DFT results

formula; symmetry; theory; remark; ΔH_mix relative to Ba3SiO5 (I4/mcm) and Sr3SiO5 (I4/mcm) [meV per atom]
Sr5BaSi2O10; #42; LDA; doubtful: it includes the strain energy of another functional's geometry; 25.89
Sr2BaSiO5; #69; rigid-ion Morse (force field); doubtful: the cell and its end members may not have kept one structure; 35.56